DFT results

r2SCAN+rVV10 shifted to the HSE06 gap predicts that ZrNd<sub>3</sub>Na<sub>3</sub>Se<sub>8</sub> [R-3m, #166] (remark: 4f levels left out) has a computed absorption onset relative to the band gap of 0.29 eV, an energy at which direct absorption first reaches 10 per micrometre of 2.97 eV, an α<sub>direct</sub> at λ = 589 nm of 0.00 per μm and a η<sub>max</sub> of an ideal 0.5 μm thick solar cell (direct transitions only) of 13.0 %.
r2SCAN+rVV10 predicts that MnYFrTe<sub>3</sub> [Cmcm, #63] has a hull distance of 0.0 meV/atom, a ρ of 5.61 g/cm³ and a formation energy E<sub>f</sub> calculated with spin–orbit coupling (SOC) of -1.311 eV per atom.
r2SCAN+U predicts that Rb2PaNp3O12 [P-1] has a V/N of 19.7 Å³/atom.
r²SCAN gives TaBa<sub>3</sub>O<sub>6</sub> [C2/m, #12] a saturation magnetisation μ_0M_s of 0.067 T and a DOS spin polarization at E<sub>F</sub> of -100 %.
r2SCAN+rVV10 gives CuGaICl3 [P1] a computed band-gap energy of 2.35 eV.
r2SCAN+rVV10 gives NaAuI6 [P-1] a single-crystal elastic constant C11 of 20.5 GPa, a single-crystal elastic constant C12 of 8.9 GPa, a single-crystal elastic constant C13 of 9.2 GPa, a single-crystal elastic constant C22 of 20.0 GPa, a single-crystal elastic constant C23 of 10.0 GPa and a single-crystal elastic constant C33 of 10.6 GPa.
r²SCAN predicts that Al<sub>3</sub>La<sub>4</sub>Si [Pmm2, #25] has a ħω_p of 2.01 eV, a root-mean-square Fermi velocity of 2.56 ×10⁵ m/s, a ρ·λ of 34.3 ×10⁻¹⁶ Ω m², a ħω_p,min of 0.77 eV, a highest plasma frequency ω<sub>p</sub> in any direction of 3.05 eV and a product of resistivity and electron mean free path along the most favourable axis of 15.7 ×10⁻¹⁶ Ω m².
r²SCAN gives Hg<sub>2</sub>Ag<sub>2</sub>RbF<sub>7</sub> [Immm, #71] a V/N of 17.4 Å³/atom.
r²SCAN gives FeTa<sub>8</sub> [I4/mmm, #139] a mean Bader charge on tantalum atoms of 0.09 e and a mean Bader charge on iron atoms of -0.75 e.
r²SCAN predicts that Ba<sub>2</sub>SrB<sub>2</sub>O<sub>6</sub> [R-3m, #166] has a B/G of 2.61, a longitudinal wave velocity of 5.07 km s⁻¹, a transverse sound velocity of 2.55 km s⁻¹, an average elastic wave velocity v<sub>m</sub> of 2.86 km s⁻¹, a Debye temp. of 346 K and a glass limit of κ<sub>lat</sub> of 0.93 W m-1 K-1.
r²SCAN gives Zn<sub>2</sub>PdNi [P4/mmm, #123] a ratio of absorption cross-section to particle volume for a small sphere suspended in water at wavelengths of 400 to 700 nm of 21 μm²/μm³ and a ratio of absorption cross-section to particle volume for a small sphere suspended in water at wavelengths of 700 to 1350 nm of 5.3 μm²/μm³.
r2SCAN+rVV10 predicts that Ti<sub>4</sub>NiTe<sub>8</sub> [C2/m, #12] has a magnetic moment of 0.00 μ_B/atom.
r2SCAN+rVV10 gives BaKI<sub>2</sub>Br [Cmcm, #63] an energy separation between the two highest valence bands of 0.10 eV.
r²SCAN predicts that Ta<sub>2</sub>HfB<sub>6</sub> [P6/mmm, #191] has a Hf 5d partial density of states at the Fermi level per eV per Hf atom of 0.31, a Ta 5d partial density of states at the Fermi level per eV per Ta atom of 0.59 and a B 2p partial density of states at the Fermi level per eV per B atom of 0.093.
r²SCAN predicts that ZnRh<sub>5</sub>Y<sub>6</sub> [Immm, #71] has a ratio of absorption cross-section to particle volume for a small sphere suspended in water at wavelengths of 400 to 700 nm of 24 μm²/μm³ and a ratio of absorption cross-section to particle volume for a small sphere suspended in water at wavelengths of 700 to 1350 nm of 6.1 μm²/μm³.
r2SCAN+rVV10 shifted to the HSE06 gap predicts that CsGaAl2Cl8 [R-3] has a n<sub>o</sub>(589 nm) of 1.75 and a refractive index along the c axis at 589 nm of 1.74.
r2SCAN+rVV10 predicts that C<sub>3</sub>H<sub>12</sub>BiCl<sub>3</sub>N<sub>6</sub>S<sub>3</sub> [Cc, #9] has an energy separation between the two highest valence bands of 0.00 eV.
r²SCAN predicts that Rb<sub>2</sub>CdCr<sub>2</sub>O<sub>8</sub>·2H<sub>2</sub>O [P-1, #2] has a m<sub>e</sub>* (DOS) of 4.7 m_e, a conduction band effective density of states N<sub>c</sub> at room temperature of 2.6e+20 per cm³, an energy of the next conduction band above the lowest one of 0.05 eV, an effective mass of a hole (m*<sub>h</sub>) of 5.7 m_e, a hole DOS effective mass of 4.5 m_e and a valence band effective density of states N<sub>v</sub> at room temperature of 2.4e+20 per cm³.
r²SCAN predicts that RhCr<sub>4</sub>Ta<sub>5</sub> [P4/mmm, #123] has a mean Bader charge on tantalum atoms of 0.49 e, a mean Bader charge on chromium atoms of -0.29 e and a mean Bader charge on rhodium atoms of -1.26 e.
r²SCAN gives YBaON [Pca2<sub>1</sub>, #29] an average Bader volume of Ba of 27.3 Å^3, an average Bader volume of Y of 15.4 Å^3, an average Bader volume of O of 19.0 Å^3 and an average Bader volume of N of 22.3 Å^3.
r²SCAN predicts that K4NaHg3F12 [Im-3m] has a computed E<sub>g</sub> (with SOC) of 0.00 eV.
r2SCAN+rVV10 predicts that NaKPo<sub>5</sub> [Cm, #8] has a ΔH<sub>f</sub> of -0.44 eV per atom.
r2SCAN+rVV10 shifted to the HSE06 gap gives FeLa<sub>6</sub>Cl<sub>11</sub> [C2/m, #12] a zero-frequency electronic refractive index of 2.45, a high-frequency dielectric constant ε<sub>∞</sub> of 5.99, a RI at 589 nm of 2.72, an optical anisotropy Δn in the long-wavelength limit of 0.180, a birefringence at 589 nm of 0.734 and an energy at which direct absorption first reaches 1 per micrometre of 1.26 eV.
r²SCAN predicts that Au<sub>2</sub>Cu<sub>3</sub> [C2/m, #12] has a DOS(E<sub>F</sub>) of 0.27 per eV per atom.
r²SCAN gives Os<sub>3</sub>ZrSc<sub>2</sub>Si<sub>3</sub> [Amm2, #38] a saturation magnetisation μ_0M_s of 0.003 T and a DOS spin polarization at E<sub>F</sub> of 12 %.
r2SCAN+U gives MoLiCs<sub>2</sub>F<sub>6</sub> [Fm-3m, #225] an energy separation to the next valence band of the same spin of 0.00 eV.
r²SCAN predicts that SnSrGe [P3m1, #156] has a ΔH<sub>f</sub> of -0.58 eV per atom.
r²SCAN gives L21 GaMnIr<sub>2</sub> a Fermi-level DOS including spin-orbit effects of 0.46 per eV per atom.
HSE gives Np<sub>2</sub>UK<sub>2</sub>Se<sub>6</sub> [C2/m, #12] a computed band-gap energy of 1.75 eV.
r2SCAN+rVV10 gives BiInCl6 [C2] a m<sub>h</sub>* at 9° from [101] of 1.8 m_e, a b-axis hole effective mass of 5.0 m_e and a m<sub>h</sub>* at 13° from [10−1] of 6.9 m_e.
HSE gives Sn<sub>2</sub>Cd<sub>2</sub>As<sub>3</sub>P [C2, #5] a computed E<sub>g</sub> (direct) of 0.51 eV, a computed E<sub>g</sub> (with SOC) of 0.44 eV and a computed lowest direct bandgap including spin-orbit interaction of 0.44 eV.
r2SCAN+U predicts that CrKRb<sub>2</sub>F<sub>6</sub> [I4/m, #87] has an energy separation to the next valence band of the same spin of 0.00 eV and a splitting between the highest spin-up and highest spin-down valence states of 2.34 eV.